Task: estimate the DFT-HSE06 result for Rb2CO3 (No. 14).
Answer: calculated band gap 5.31 eV

Q: What does DFT-HSE06 give for Bi14Mo5O36 (C2)?
A: The calculated band gap is 3.64 eV.

Task: estimate the GW (G0W0@r2SCAN) result for BaPd2S4 (No. 11).
Answer: calculated band gap 1.74 eV

Q: What does DFT-HSE06 give for C10H14B2Cl4MnN2O4 (P-1)?
A: The calculated band gap is 2.62 eV.

Task: estimate the DFT-HSE06 result for Ba2YSe3 (No. 12).
Answer: calculated band gap 0.00 eV

Q: What does GW (G0W0@r2SCAN) give for Ba2PdF6 (No. 64)?
A: The calculated band gap is 5.79 eV.

Task: estimate the DFT-r2SCAN result for La4Zn2GaAl (R-3m).
Answer: calculated band gap 0.00 eV

Task: estimate the DFT-HSE06 result for C5H6Cl2GaN (P-1).
Answer: calculated band gap 4.93 eV

Q: What does DFT-r2SCAN give for CuTi2Se4 (No. 12)?
A: The calculated band gap is 0.00 eV.

Task: estimate the DFT-r2SCAN result for Rb2ZnGe2O6 (No. 20).
Answer: calculated band gap 3.62 eV

Task: estimate the DFT-HSE06 result for Cs3Y3NpSe8 (R-3m).
Answer: calculated band gap 2.24 eV

Q: What does DFT-r2SCAN give for Tl2PuTa3O12 (No. 166)?
A: The calculated band gap is 1.41 eV.

Task: estimate the DFT-HSE06 result for Li2BiSbSe4 (P2/m).
Answer: calculated band gap 1.27 eV

Task: estimate the DFT-r2SCAN result for CaPd2SiAs (No. 107).
Answer: calculated band gap 0.00 eV

Q: What does DFT-r2SCAN give for Y3Fe2Ni7 (No. 166)?
A: The calculated band gap is 0.00 eV.

Q: What does DFT-HSE06 give for Pd2VTe6 (No. 58)?
A: The calculated band gap is 0.00 eV.

Q: What does DFT-r2SCAN give for Ti4NbIn3 (No. 139)?
A: The calculated band gap is 0.00 eV.

Task: estimate the DFT-HSE06 result for KMnO2 (No. 11).
Answer: calculated band gap 3.92 eV

Task: estimate the DFT-r2SCAN result for Ni2PdPtSn2 (No. 99).
Answer: calculated band gap 0.00 eV

Q: What does DFT-HSE06 give for Rb2LiAlF6 (R-3m)?
A: The calculated band gap is 9.80 eV.

Task: estimate the DFT-HSE06 result for Co6(P3O10)(P2O7)2 (No. 11).
Answer: calculated band gap 0.00 eV

Q: What does DFT-HSE06 give for La2CuInS5 (No. 62)?
A: The calculated band gap is 1.84 eV.

Task: estimate the DFT-HSE06 result for Li8SnO6 (No. 148).
Answer: calculated band gap 5.92 eV

Task: estimate the DFT-HSE06 result for TaTe4I (P-1).
Answer: calculated band gap 0.68 eV